Simulation summary

According to r²SCAN+rVV10, the reaction Si(OH)(OtBu)3 → Si(OtBu)3* + OH* (Si(OH)(OtBu)3 = tris(tert-butoxy)(hydroxy)silane) on pristine W(110) (simulation cell cross-section 1.13 nm²) (remark: this method missed its lab check on barriers; crowded by its periodic images; the saddle may be that of another motion) has a ΔE‡ relative to the separated reactants of -1.96 eV and a highest barrier measured from an on-path minimum of 0.17 eV.

According to r²SCAN+rVV10, the reaction O-H* + HfCp(NMe2)3 → O-Hf(C5H5)(NMe2)2* + HNMe2 (HfCp(NMe2)3 = (cyclopentadienyl)tris(dimethylamido)hafnium) at a full inhibitor layer of hexafluoroacetylacetone (enol) (bound by Hhfac + OH* → C5HO2F6* + H2O; 2.5 per nm²), less one molecule per cell, on a-HfO₂ (6.7 OH/nm²) (simulation cell cross-section 1.19 nm²) (remark: not checked against measurements; from a constrained structure, not a true saddle; one patch of a glass that a learned potential made; the reference layer relaxed to a lower form) has a ΔE‡ relative to the separated reactants of -0.18 eV, an energy barrier with respect to the adsorbed state of 0.84 eV and a shift of the transition-state energy by the inhibitor, inhibited less uninhibited surface, each at its best site of 1.55 eV.

At the rev-vdW-DF2//r²SCAN+rVV10 level, the reaction MoO2Br2 → MoO2Br* + Br* at a full inhibitor layer of bis(dimethylamino)dimethylsilane (bound by SiMe2(NMe2)2 → SiC4H12N* + C2H6N*; 1.1 per nm²) on pristine (100) surface of TiN (simulation cell cross-section 1.78 nm²) (remark: not checked against measurements; from a constrained structure, not a true saddle) shows a ΔE‡ relative to the separated reactants of -3.08 eV, an energy barrier with respect to the adsorbed state of 0.30 eV and a shift of the transition-state energy by the inhibitor, inhibited less uninhibited surface, each at its best site of 0.40 eV.

At the PBE0-D3(BJ) on r²SCAN+rVV10 geometries level, the reaction Si-C + H2O → Si-OH + H-C of one molecule with one Si-C bond in a-SiC:H with 42 at.% H (modeled as Si₄₀C₄₄H₆₀) (mean from a sample of 3 typical bonds) (remark: barely checked against measurements; the glass is a bond-switching model; probably about 0.2 eV too low, to judge by coupled cluster on molecules) shows an energy of the transition state with respect to the separated reactants (free molecule and glass) of 2.67 eV and an activation energy Ea from the lowest-energy pre-reaction state at the bond of 2.93 eV.

According to HSE06-D3(BJ)//r²SCAN+rVV10, the reaction WCl5 → WCl4* + Cl* (with one of the surface's O pulled off it and onto the W, so that the unit has no bond to the surface) on Cu₂O(100) with 5.6 bridging OH/nm² (model of native copper oxide) (simulation cell cross-section 1.43 nm²) (remark: r2SCAN+rVV10 missed its lab check on barriers; a lower path may exist) has a ΔE‡ relative to the separated reactants of -1.68 eV.

According to optB88-vdW//r²SCAN+rVV10, the reaction [C2H3O2]* + HfCp(OMe)3 → OMe* + [C2H3O2]Hf(C5H5)(OMe)2 (HfCp(OMe)3 = (cyclopentadienyl)trimethoxohafnium) at a full inhibitor layer of acetic acid (bound by AcOH + NH2* → C2H3O2* + NH3; 4.3 per nm²), less one molecule per cell, on amorphous Si3N4 with 4.3 NH2 and 4.3 NH per nm² (1.16 nm² cell) (remark: not checked against measurements; its edge-sharing tetrahedra may be unusually reactive; one patch of a glass that a learned potential made; the slab has a lower form) has a ΔE‡ relative to the separated reactants of 0.50 eV, an energy barrier with respect to the adsorbed state of 1.73 eV, an E(adsorbed products) − E(separated reactants) of -1.20 eV and a ΔEr for non-interacting reactants going to non-interacting products of -0.23 eV.

According to r²SCAN+rVV10, the reaction [C2H3O2]* + MoCl5 → Cl* + [C2H3O2]MoCl4* at a full inhibitor layer of acetic acid (bound by AcOH → C2H3O2* + ½ H2; 6.8 per nm²), less one molecule per cell, on pristine Co(0001) (simulation cell cross-section 1.47 nm²) (remark: not checked against measurements; from a constrained structure, not a true saddle; the top may be a constrained point on the way into the layer) has a ΔE‡ relative to the separated reactants of -1.67 eV.

According to rev-vdW-DF2//r²SCAN+rVV10, the reaction [C6H6N]* + MoO2Cl2 → Cl* + [C6H6N]MoO2Cl at a full inhibitor layer of aniline (bound by aniline + OH* → C6H6N* + H2O; 3.4 per nm²), less one molecule per cell, on amorphous SiO2 with 4.1 OH per nm² (1.45 nm² cell) (remark: not checked against measurements; one patch of a glass that a learned potential made; the slab has a lower form) has a ΔE‡ relative to the separated reactants of 0.90 eV, an energy barrier with respect to the adsorbed state of 1.48 eV, an E(adsorbed products) − E(separated reactants) of 0.01 eV and a ΔEr for non-interacting reactants going to non-interacting products of 0.69 eV.